Calculated properties

a V5CrSi2(110) slab (space group P-4m2, No. 115) (a half layer of Si termination above 2 V) was studied in DFT (r2SCAN), where its surface energy equals 2.7 J/m².
The (101) surface of Na4CoO4 (space group P-1) (ending in Na over NaO) was studied in r2SCAN+U, where its outer atoms move out from slab middle (Na) equals -0.14 Å.
The (001) facet of open-framework Si (Si24) (Si termination above Si and Si) was studied in DFT (r2SCAN), where its tensile surface stress averaged over directions equals -0.4 N/m.
Within DFT (r2SCAN), a CaV4O6(001) slab (space group Cmcm, No. 63) (O termination above V) is found to have a work function of 3.5 eV.